Calculations on CsCl-type RbCl (biaxially strained by +0.5% in the (110) plane) with PBEsol+SOC (remark: doubtful) yield a mh* (harmonic average over directions) of 1.406 m_0. With DFT (PBE), we obtain for InGaAl2N4 in Pm (+2.4% biaxial strain in the (010) plane) a mh* (harmonic average over directions) of 0.486 m_0. Calculations on monoclinic In3Al2GaP3As3 in Cm, no. 8 (uniaxial [001] strain of -2%) with DFT (PBEsol) yield a mh* (harmonic average over directions) of 0.193 m_0, an elastic strain energy of 2.929 meV/atom and a uniaxial normal stress (compression negative) of -1.905 GPa. With GLLB-SC, we obtain for trigonal ordered Mg0.5Cd0.5Te in P3m1, no. 156 a mh* (harmonic average over directions) of 0.380 m_0. Calculations on monoclinic AgH4BiO4 in P2/m, no. 10 with PBE+D3(BJ) (remark: doubtful) yield a mh* (harmonic average over directions) of 1.579 m_0. With DFT (PBE), we obtain for monoclinic MgCdW2O8 in P2, no. 3 (uniaxial [001] strain of +3.6%) (remark: doubtful) a mh* (harmonic average over directions) of 1.950 m_0. With DFT (PBEsol), we obtain for orthorhombic SnGe3Si2N8 in Imm2, no. 44 (biaxially strained by +1% in the (001) plane) (remark: doubtful) a mh* (harmonic average over directions) of 0.962 m_0. Calculations on orthorhombic MgSiN2 in Pna21 with DFT (PBE) yield a mh* (harmonic average over directions) of 1.395 m_0. Calculations on Mg3CdZn2O6 in Cm with LAK (remark: doubtful) yield a mh* (harmonic average over directions) of 1.143 m_0. With r2SCAN meta-GGA, we obtain for rhombohedral ZnSnO3 in R32, no. 155 a mh* (harmonic average over directions) of 1.664 m_0, an isotropic shear modulus μ (Hill approximation) of 61.07 GPa, a Young's modulus E in the Hill approximation of 164.5 GPa, a second-order elastic constant C11 of 288.4 GPa and a second-order elastic constant C12 of 159.4 GPa. Calculations on MgGeO3 ilmenite with DFT (PBE) yield a mh* (harmonic average over directions) of 2.076 m_0. Calculations on rutile NiF2 ((001)-plane biaxial strain: +1.6%, cell clamped out of plane) with DFT (PBE) yield a mh* (harmonic average over directions) of 6.071 m_0 and a largest atomic spin magnetic moment of 1.647 μB. In the lab, unstrained NiF2 (rutile, P42/mnm) shows an ordered moment of 2 μB (for Ni). Calculations on rhombohedral GaAlAsSb in R3m, no. 160 with revTPSS yield a mh* (harmonic average over directions) of 0.112 m_0. With TPSS, we obtain for tetragonal Ba2ZrSi2O8 in P4bm, no. 100 (biaxially strained by +3% in the (001) plane) a mh* (harmonic average over directions) of 2.937 m_0. With GLLB-SC, we obtain for trigonal ZrGeSi2O8 in P3, no. 143 (external pressure of 8 GPa) (remark: doubtful) a mh* (harmonic average over directions) of 5.053 m_0. Calculations on Rb2CaH4 in I4/mmm (-3% biaxial strain in the (110) plane) with r2SCAN meta-GGA yield a mh* (harmonic average over directions) of 1.521 m_0, an elastic strain energy of 5.838 meV/atom and a half-trace of the in-plane stress tensor (compression negative) of -1.451 GPa.